{"compound": "orthorhombic Ba₂Ru₂HgAs₂", "space_group": "Amm2, #38", "method": "DFT-HSE06", "computed energy band gap [eV]": 0.00}
{"compound": "Zr2Ni", "space_group": "I4/mmm", "method": "DFT-r2SCAN", "magnetic moment per atom [Bohr magnetons per atom]": 0.00}